DFT results

[r²SCAN+D3(BJ)-ATM] Ca5Se4Te (I4/m), -2% biaxial strain in the (001) plane: strain energy Es = 9.384 meV per atom, mean in-plane stress σ∥ (positive = tensile) = -2.938 GPa
[MS1] orthorhombic SrZn₂O₃ (Immm, orthorhombic), ε_biax = -4.5% in the (001) plane, all other strains zero: strain energy Es = 45.74 meV per atom, mean in-plane stress σ∥ (positive = tensile) = -14.47 GPa
[r²SCAN+D3(BJ)] 3R-MoS2 (R3m), -1.5% uniaxial strain along [11-20]: strain energy Es = 2.936 meV per atom, uniaxial tensile stress (negative in compression) = -3.442 GPa
[PBEsol] rhombohedral ordered Mg₀.₂₅Cd₀.₇₅S (R3m, rhombohedral), (101̄0) in-plane biaxial strain of -4.5%: strain energy Es = 24.54 meV per atom, mean in-plane stress σ∥ (positive = tensile) = -3.558 GPa
[GFN1-xTB (tight binding)] SnSi2Ge3 (P3m1), -1% biaxial strain in the (0001) plane: strain energy Es = 2.269 meV per atom, mean in-plane stress σ∥ (positive = tensile) = -1.416 GPa
[r²SCAN-L] AlScN2 (C2/m), +3% biaxial strain in the (100) plane, other dimensions held: strain energy Es = 28.61 meV per atom, mean in-plane stress σ∥ (positive = tensile) = 14.90 GPa
[PBEsol] tetragonal Ba₂InO₃Br (P4/nmm, tetragonal), (001) in-plane biaxial strain of -1%: strain energy Es = 1.869 meV per atom, mean in-plane stress σ∥ (positive = tensile) = -1.527 GPa
[PET-OMat-S+D3(BJ) (machine-learned potential)] tetragonal ordered CaS₀.₅Se₀.₅ (P4/mmm, tetragonal), ε_biax = +1.5% in the (001) plane, all other strains zero: strain energy Es = 4.662 meV per atom, mean in-plane stress σ∥ (positive = tensile) = 2.022 GPa
[SevenNet-0+D3(BJ) (machine-learned potential)] tetragonal Sr₃PbSe₄ (P4/mmm, tetragonal), (001) in-plane biaxial strain of +1%: strain energy Es = 1.981 meV per atom, mean in-plane stress σ∥ (positive = tensile) = 1.034 GPa
[r²SCAN] Al3PSb2 (P3m1), +0.8% uniaxial strain along [0001]: strain energy Es = 0.624 meV per atom, uniaxial tensile stress (negative in compression) = 0.940 GPa
[PBEsol] orthorhombic Ag₂AsS₃ (Imm2, orthorhombic), (100) in-plane biaxial strain of -3% (remark: doubtful): strain energy Es = 10.61 meV per atom
[r²SCAN+D4] rhombohedral Zn₂Ga₂O₅ (R3m, rhombohedral), (101̄0) in-plane biaxial strain of -3%: strain energy Es = 14.35 meV per atom, mean in-plane stress σ∥ (positive = tensile) = -7.067 GPa
[GFN1-xTB (tight binding)] trigonal ordered WS₀.₇₅Se₁.₂₅ (P3m1, trigonal), (0001) in-plane biaxial strain of +2.4%: strain energy Es = 13.36 meV per atom, mean in-plane stress σ∥ (positive = tensile) = 4.740 GPa
[PET-OMAD-S (machine-learned potential)] KHS (P21/m), -2.4% biaxial strain in the (001) plane: strain energy Es = 3.483 meV per atom, mean in-plane stress σ∥ (positive = tensile) = -1.120 GPa
[PBEsol] Cu3TaS3Te (R3m), +3.38% shear strain between [0001] and [1-100]: strain energy Es = 2.673 meV per atom, stress in shear = 1.195 GPa
[rigid-ion Morse (force field)] Sr6ZrO8 (Fm-3m), +4.5% uniaxial strain along [111], other dimensions held: strain energy Es = 12.39 meV per atom, uniaxial tensile stress (negative in compression) = 4.850 GPa
[LDA] orthorhombic ordered Ge₀.₇₅Si₀.₂₅ (Pmma, orthorhombic), (010) in-plane biaxial strain of +3%: strain energy Es = 20.40 meV per atom, mean in-plane stress σ∥ (positive = tensile) = 4.866 GPa
[r²SCAN] 2H-SiC (P6₃mc, hexagonal), +1% strain applied along the [112̄0] axis: strain energy Es = 1.592 meV per atom, uniaxial tensile stress (negative in compression) = 4.994 GPa
[r²SCAN+D3(BJ)] trigonal Hf₂TaSe₃Te₃ (P3m1, trigonal), (0001) in-plane biaxial strain of -4.5%: strain energy Es = 45.09 meV per atom, mean in-plane stress σ∥ (positive = tensile) = -6.304 GPa
[HSE06] chalcopyrite CuTlTe₂, (001) in-plane biaxial strain of -1%: strain energy Es = 1.084 meV per atom, mean in-plane stress σ∥ (positive = tensile) = -0.556 GPa
[PET-OMat-S (machine-learned potential)] WCoPt (Imm2), -2% uniaxial strain along [010]: strain energy Es = 2.463 meV per atom, uniaxial tensile stress (negative in compression) = -2.773 GPa
[SevenNet-l3i5 (machine-learned potential)] trigonal ScTlSnBr₆ (P312, trigonal), -0.75% strain applied along the [11̄00] axis: strain energy Es = 0.054 meV per atom, uniaxial tensile stress (negative in compression) = -0.058 GPa
[PET-MAD-S 1.6 (machine-learned potential)] Zr4CN3 (R-3m), +3% shear strain between [0001] and [1-100]: strain energy Es = 5.802 meV per atom, stress in shear = 4.965 GPa
[PET-OMAD-S (machine-learned potential)] monoclinic ordered Cu₂Al₀.₅Ga₀.₅S₃ (Cm, monoclinic), ε_biax = +2.4% in the (001) plane, all other strains zero: strain energy Es = 11.96 meV per atom, mean in-plane stress σ∥ (positive = tensile) = 4.228 GPa
[MS0] IrPS (P213), +3.6% uniaxial strain along [001]: strain energy Es = 25.50 meV per atom, uniaxial tensile stress (negative in compression) = 14.84 GPa
[r²SCAN+rVV10] monoclinic AlBN₂ (Pm, monoclinic), +1% strain applied along the [100] axis: strain energy Es = 0.676 meV per atom, uniaxial tensile stress (negative in compression) = 2.278 GPa
[MACE-MPA-0 (machine-learned potential)] monoclinic KTlCu₄Nb₂S₈ (Pm, monoclinic), (100) in-plane biaxial strain of -2%: strain energy Es = 2.885 meV per atom, mean in-plane stress σ∥ (positive = tensile) = -0.977 GPa
[r²SCAN] cubic Sr₂Ge (Fm3̄m, cubic), -1% strain applied along the [111] axis: strain energy Es = 0.497 meV per atom, uniaxial tensile stress (negative in compression) = -0.384 GPa
[PET-OMAD-S (machine-learned potential)] B3NP2 (Imm2), +1.2% uniaxial strain along [001]: strain energy Es = 1.438 meV per atom, uniaxial tensile stress (negative in compression) = 4.200 GPa
[PBEsol] monoclinic AcLaTl₂Se₂S₂ (P2/m, monoclinic), +2.25% [010]/[100] shear strain: strain energy Es = 1.173 meV per atom, stress in shear = 0.547 GPa
[CHGNet 0.3.0 (machine-learned potential)] rock-salt InP, (110) in-plane biaxial strain of -0.5%: strain energy Es = 0.351 meV per atom, mean in-plane stress σ∥ (positive = tensile) = -0.539 GPa
[r²SCAN] trigonal MgCdZnO₃ (P3̄m1, trigonal), -3% axial strain along [0001] at fixed cross-section: strain energy Es = 9.321 meV per atom, uniaxial tensile stress (negative in compression) = -9.467 GPa